When TiRuOsGe (space group F$\bar{4}$3m, #216) is calculated with r²SCAN, the Ge 4s electron count per atom (filled states) is 1.3, the centroid of the occupied Ge 4s PDOS (E$_{VBM}$ = 0) is -10.88 eV, the Ge 4p electron count per atom (filled states) is 2.8 and the centroid of the occupied Ge 4p PDOS (E$_{VBM}$ = 0) is -5.50 eV. We ran r²SCAN on ordered Ta$_{1.5}$Nb$_{1.5}$Rh (space group R32, #155) and found that its Ta 5d partial density of states at the Fermi level per eV per Ta atom is 0.37, its Nb 4d partial density of states at the Fermi level per eV per Nb atom is 0.49 and its Rh 4d partial density of states at the Fermi level per eV per Rh atom is 0.33.